orthorhombic gallium aluminum phosphide Ga2AlP3 [C222] / evGW@r2SCAN / computed lowest direct band-gap energy E_dir 2.283 eV
Na2LiRhH6 [P-3m1] / RS-DDH / computed lowest direct band-gap energy E_dir 5.699 eV